orthorhombic ordered Sc0.8Al0.2N (space group Immm), (010) surface plane, d_slab = 4.4 Å by r²SCAN -> valence band maximum below the vacuum level 3.65 eV
tetragonal LaNi2Ge2 (space group I4/mmm), substitutional platinum on the nickel site, 1 out of 10 by GGA-PBEsol -> lattice constant a 4.178 Å, c lattice constant 9.802 Å, average bond length at the dopant site (4 nearest neighbors) 2.502 Å, volume change per atom 1.307 %
monoclinic ordered Bi4Te0.5Se2.5 (space group P2/m) by PET-OMAD-S+D3(BJ) (machine-learned potential) -> Hill-averaged shear modulus G_H 14.67 GPa, Hill Young's modulus E_H 39.77 GPa, highest Γ-point phonon frequency of the simulation cell 154.2 cm⁻¹, polycrystalline Poisson's ratio ν (Hill average) 0.355, longitudinal sound speed in the polycrystalline material 2.679 km s⁻¹, shear sound speed (polycrystalline) 1.270 km s⁻¹
monoclinic TiWO4 (space group Pc) by r²SCAN -> ΔE_f -2.57 eV atom⁻¹
rock-salt ScSe (space group Fm-3m) by GGA-PBEsol -> mean density of states in a window of roughly ±0.2 eV centred on E_F 0.624 states/eV per atom, ⟨v_F⟩ 6.417 10⁵ m/s
orthorhombic CoNiSi2 (space group Pmm2) by GGA-PBE -> lattice constant a 2.910 Å, cell length b 3.321 Å, c lattice constant 4.745 Å, calculated density 6.293 g/cm3, mean NN distance 2.355 Å, minimum interatomic distance 2.348 Å
monoclinic ordered Hf0.25Zr0.5Ti0.25O2 (space group Pm), substitutional copper on the titanium site, 1 out of 4 by GGA-PBE -> lattice constant a 5.665 Å, cell length b 3.371 Å, c lattice constant 6.444 Å, average bond length at the dopant site (7 nearest neighbors) 2.171 Å, volume change per atom 1.238 %
Ti2VCN2 (space group P3m1), neutral Ti vacancy (next to 6 N), 24-atom cell by GGA-PBEsol -> average displacement of first-nearest-neighbor atoms away from the defect site 0.053 Å, displacement d_max of the most displaced host atom 0.117 Å